Compound; Space group; Functional; Result
PaCr₂LiO₈; I-4m2; r2SCAN shifted to the HSE06 gap; "long-wavelength refractive index 2.24; optical permittivity ε_opt 5.02; index of refraction at 589 nm 2.42; long-wavelength birefringence 0.041; Δn at 589 nm 0.007; direct absorption onset at α = 1 μm⁻¹ 2.50 eV"
TiLi₅Cl₈; Cmmm; r2SCAN+U shifted to the HSE06 gap; "long-wavelength refractive index 1.75; optical permittivity ε_opt 3.07; index of refraction at 589 nm 1.78; long-wavelength birefringence 0.030; Δn at 589 nm 0.035; Abbe number (ν_d) 35"
C₄H₈CuN₂O₆; P2₁/c; r2SCAN+rVV10 shifted to the HSE06 gap; "long-wavelength refractive index 1.54; optical permittivity ε_opt 2.38; index of refraction at 589 nm 1.56; long-wavelength birefringence 0.096; Δn at 589 nm 0.101; Abbe number (ν_d) 44"
C₇H₇IO₂; P2₁; r2SCAN+rVV10 shifted to the HSE06 gap; "long-wavelength refractive index 1.84; optical permittivity ε_opt 3.38; index of refraction at 589 nm 1.90; long-wavelength birefringence 0.228; Δn at 589 nm 0.282; Abbe number (ν_d) 16"
Cs₂HfB₂O₆; R-3m; r2SCAN+rVV10 shifted to the HSE06 gap; "long-wavelength refractive index 1.75; optical permittivity ε_opt 3.07; index of refraction at 589 nm 1.77; long-wavelength birefringence 0.076; Δn at 589 nm 0.080; Abbe number (ν_d) 57"
AgPdS₂O₈; P-1; r2SCAN shifted to the HSE06 gap; "long-wavelength refractive index 2.10; optical permittivity ε_opt 4.39; index of refraction at 589 nm 2.31; long-wavelength birefringence 0.181; Δn at 589 nm 0.246; direct absorption onset at α = 1 μm⁻¹ 2.36 eV"
K₂TeO₂F₄; I4/m; r2SCAN shifted to the HSE06 gap; "long-wavelength refractive index 1.50; optical permittivity ε_opt 2.25; index of refraction at 589 nm 1.51; long-wavelength birefringence 0.089; Δn at 589 nm 0.095; Abbe number (ν_d) 61"
Cs3Ca2PuCl9; P-3m1; r2SCAN+rVV10 shifted to the HSE06 gap; "long-wavelength refractive index 1.74; optical permittivity ε_opt 3.03; index of refraction at 589 nm 1.72; long-wavelength birefringence 0.010; Δn at 589 nm 0.237; direct absorption onset at α = 1 μm⁻¹ 1.76 eV"
K2PrErSe4; P2/m; r2SCAN+rVV10 shifted to the HSE06 gap; "long-wavelength refractive index 2.29; optical permittivity ε_opt 5.25; index of refraction at 589 nm 2.45; long-wavelength birefringence 0.139; Δn at 589 nm 0.195; direct absorption onset at α = 1 μm⁻¹ 3.19 eV"
Mg₃Rb₂SiAs₄; C222; r2SCAN+rVV10 shifted to the HSE06 gap; "long-wavelength refractive index 2.63; optical permittivity ε_opt 6.91; index of refraction at 589 nm 3.08; long-wavelength birefringence 0.130; Δn at 589 nm 0.124; direct absorption onset at α = 1 μm⁻¹ 2.07 eV"
K₃AsBr₆; P2₁/c; r2SCAN+rVV10 shifted to the HSE06 gap; "long-wavelength refractive index 1.97; optical permittivity ε_opt 3.88; index of refraction at 589 nm 2.07; long-wavelength birefringence 0.011; Δn at 589 nm 0.012; Abbe number (ν_d) 13"
AlSiP₃; Pnma; r2SCAN shifted to the HSE06 gap; "long-wavelength refractive index 3.39; optical permittivity ε_opt 11.5; index of refraction at 589 nm 3.86; long-wavelength birefringence 0.091; Δn at 589 nm 0.100; direct absorption onset at α = 1 μm⁻¹ 2.30 eV"
BaSiAs₂O₈; C2/m; r2SCAN shifted to the HSE06 gap; "long-wavelength refractive index 1.72; optical permittivity ε_opt 2.97; index of refraction at 589 nm 1.74; long-wavelength birefringence 0.044; Δn at 589 nm 0.045; Abbe number (ν_d) 60"
Na₃Yb₂B₃O₉; Amm2; r2SCAN shifted to the HSE06 gap; "long-wavelength refractive index 1.68; optical permittivity ε_opt 2.84; index of refraction at 589 nm 1.71; long-wavelength birefringence 0.027; Δn at 589 nm 0.036; Abbe number (ν_d) 38"
Sr(BF4)F; C2/c; r2SCAN shifted to the HSE06 gap; "long-wavelength refractive index 1.30; optical permittivity ε_opt 1.70; index of refraction at 589 nm 1.31; long-wavelength birefringence 0.022; Δn at 589 nm 0.023; Abbe number (ν_d) 120"
WMgEuSrO₆; F-43m; r2SCAN shifted to the HSE06 gap; "long-wavelength refractive index 2.34; optical permittivity ε_opt 5.47; index of refraction at 589 nm 2.50; direct absorption onset at α = 1 μm⁻¹ 1.69 eV; computed absorption threshold measured from the band-gap energy 0.05 eV; direct absorption onset at α = 10 μm⁻¹ 1.78 eV"